[HSE06] Ti4AuN3 [No. 194], Cl_N center (site 1 of 2), 16.7% Cl substitution: density of states within about 0.4 eV of the Fermi level = 0.402 states/eV per atom
[PET-OMat-S (machine-learned potential)] Fe3Ni5 [No. 160]: elastic constant C11 = 276.0 GPa, elastic constant C12 = 138.4 GPa, elastic constant C13 = 89.30 GPa, elastic constant C33 = 346.4 GPa, elastic constant C44 = -145.6 GPa